First-principles data

- c-In2O3, Hf_In–Mo_In: HSE06 M_tot (q = +3) 1 μ_B, M_tot (q = +2) 2 μ_B
- WCoLa3O6S3 (P63/m), point defect v_La: r²SCAN with HSE06 band edges (remark: further charges may be stable) (+1/-2) CTL above the VBM 0.36 eV, (+1/-2) CTL below the CBM 1.61 eV, (-2/-3) CTL above the VBM 0.91 eV, (-2/-3) CTL below the CBM 1.06 eV
- Pd5Ti3(100) surface (P4/mmm), outermost layer TiPd3, subsurface Ti2Pd2: r²SCAN WF 4.2 eV
- ZrHfO4 (Pc), Al_Hf–La_Zr, ordered alloy phase: HSE06 (remark: Al_Hf–La_Zr can rearrange into a lower defect) E_bind for EF = Ev + Eg/2 (positive if bound) 0.13 eV, E_bind for n-type limit, EF = Ec (positive if bound) 0.13 eV